Simulation summary

polar orthorhombic (Pca21) Hf0.5Zr0.5O2 with Be on 3.12% of the cation sites and compensating vacancies on 1.56% of the O sites (clamped to the polar phase's (001) plane at -2% biaxial strain, in its own lowest orientation, one quasi-random Zr16Hf15BeO63 cell) was studied in LDA (remark: not checked against measurements), where its energy relative to the polar Pca21 film equals -25.2 meV per formula unit.

Within LDA, monoclinic P21/c Hf0.5Zr0.5O2 with 6.25% cation-site Mg doping and 3.12% of O sites vacant for charge compensation (in-plane cell vectors of the polar phase's (111) plane scaled by +2% biaxial strain, own orientation of lowest energy, one special quasi-random Hf15Zr15Mg2O62 cell) (remark: not checked against measurements) is found to have an energy relative to the polar Pca21 film of 1.3 meV per formula unit.

Within LDA, t-Hf0.5Zr0.5O2 (P42/nmc) (in-plane cell vectors of the polar phase's (011) plane scaled by +1% biaxial strain, own orientation of lowest energy, one special quasi-random Hf16Zr16O64 cell) (remark: the same calculation in r2SCAN+rVV10 missed its lab check) is found to have an energy relative to the polar Pca21 film of 57.8 meV per formula unit.

monoclinic P21/c Hf0.5Zr0.5O2 with 3.12% cation-site Ba doping and 1.56% of O sites vacant for charge compensation (in-plane cell vectors of the polar phase's (111) plane scaled by +2% biaxial strain, own orientation of lowest energy, one special quasi-random Zr16Hf15BaO63 cell) was studied in r2SCAN (remark: not checked against measurements), where its energy relative to the polar Pca21 film equals -11.7 meV per formula unit.

the polar Pca2₁ phase of ZrO2 with 6.25 cat.% La and 6.25 cat.% Nb (in-plane cell vectors of the polar phase's (001) plane scaled by -2% biaxial strain, own orientation of lowest energy, one special quasi-random Zr28La2Nb2O64 cell) was studied in HSE06 on r²SCAN+rVV10 geometries (remark: not checked against measurements), where its energy relative to the polar Pca21 film equals -19.2 meV per formula unit.

the tetragonal (P42/nmc) phase of Hf0.5Zr0.5O2 doped with Mg on 3.12% of cation sites, with 1.56% of the O sites vacant for charge compensation (in-plane cell vectors of the polar phase's (001) plane scaled by +1% biaxial strain, own orientation of lowest energy, one special quasi-random Zr16Hf15MgO63 cell) was studied in PBEsol (remark: the same calculation in r2SCAN+rVV10 missed its lab check; the tetragonal cell is distorted, and is tetragonal only on average), where its energy relative to the polar Pca21 film equals 43.1 meV per formula unit.

HfO2 (Pbcn, SG 60) with titanium at 12.5% of cation sites (in-plane cell vectors of the polar phase's (001) plane scaled by -2% biaxial strain, own orientation of lowest energy, one special quasi-random Hf28Ti4O64 cell) was studied in LDA (remark: not checked against measurements), where its energy relative to the polar Pca21 film equals 45.5 meV per formula unit.

In-doped antipolar orthorhombic Pbca ZrO2 with 6.25% In on the cation sites and 1.56% charge-compensating O vacancies on the O sites (in-plane cell vectors of the polar phase's (111) plane scaled by +2% biaxial strain, own orientation of lowest energy, one special quasi-random Zr30In2O63 cell) was studied in HSE06 on r²SCAN+rVV10 geometries (remark: not checked against measurements), where its energy relative to the polar Pca21 film equals 6.2 meV per formula unit.

Hf0.5Zr0.5O2 (Pbcn, SG 60) with titanium at 12.5% of cation sites (in-plane cell vectors of the polar phase's (001) plane scaled by 0% biaxial strain, own orientation of lowest energy, one special quasi-random Hf14Zr14Ti4O64 cell) was studied in PBEsol (remark: not checked against measurements), where its energy relative to the polar Pca21 film equals 63.8 meV per formula unit.

Within r2SCAN, the antipolar Pbca phase of ZrO2 with uncompensated oxygen vacancies at 1.56% of the oxygen sites (epitaxially matched to polar-phase (001) at -2% in-plane biaxial strain, oriented to minimize its own energy, Zr32O63 cell) (remark: not checked against measurements) is found to have an energy relative to the polar Pca21 film of -38.0 meV per formula unit.

vacancy-compensated Ga-doped Pca2₁ ZrO2, Ga on 12.5% of cation sites and vacancies on 3.12% of O sites (in-plane cell vectors of the polar phase's (001) plane scaled by 0% biaxial strain, own orientation of lowest energy, one special quasi-random Zr28Ga4O62 cell) was studied in r2SCAN (remark: not checked against measurements; the polar phase is strongly distorted; the best-oriented polar phase is strongly distorted), where its energy relative to the polar Pca21 film equals 0.0 meV per formula unit.

Gd-doped antipolar orthorhombic Pbca ZrO2 with 12.5% Gd on the cation sites and 3.12% charge-compensating O vacancies on the O sites (in-plane cell vectors of the polar phase's (001) plane scaled by 0% biaxial strain, own orientation of lowest energy, one special quasi-random Zr28Gd4O62 cell) was studied in LDA (remark: not checked against measurements; a more distorted form of the stress-free polar phase is lower), where its energy relative to the polar Pca21 film equals -17.0 meV per formula unit.

Within LDA, polar orthorhombic (Pca21) Hf0.5Zr0.5O2 with N on 3.12% of the anion sites and compensating vacancies on 1.56% of the O sites (clamped to the polar phase's (001) plane at 0% biaxial strain, in its own lowest orientation, one quasi-random Hf16Zr16O61N2 cell) (remark: not checked against measurements) is found to have an energy relative to the polar Pca21 film of 0.0 meV per formula unit.

the non-polar Pbcn phase of HfO2 with 6.25% of the cations replaced by La and 1.56% of the O sites vacant for charge compensation (in-plane cell vectors of the polar phase's (111) plane scaled by +1% biaxial strain, own orientation of lowest energy, one special quasi-random Hf30La2O63 cell) was studied in PBEsol (remark: not checked against measurements), where its energy relative to the polar Pca21 film equals 58.4 meV per formula unit.

Within HSE06 on r²SCAN+rVV10 geometries, the tetragonal (P42/nmc) phase of HfO2 doped with Gd on 6.25% of cation sites, with 1.56% of the O sites vacant for charge compensation (in-plane cell vectors of the polar phase's (001) plane scaled by +2% biaxial strain, own orientation of lowest energy, one special quasi-random Hf30Gd2O63 cell) (remark: the same calculation in r2SCAN+rVV10 missed its lab check; the tetragonal cell is distorted, and is tetragonal only on average) is found to have an energy relative to the polar Pca21 film of 4.6 meV per formula unit.

t-phase (P42/nmc) ZrO2 with an uncompensated O-vacancy concentration of 3.12% of O sites (epitaxially matched to polar-phase (111) at 0% in-plane biaxial strain, oriented to minimize its own energy, Zr32O62 cell) was studied in r²SCAN+rVV10 (remark: this method missed its lab check), where its energy relative to the polar Pca21 film equals 19.8 meV per formula unit.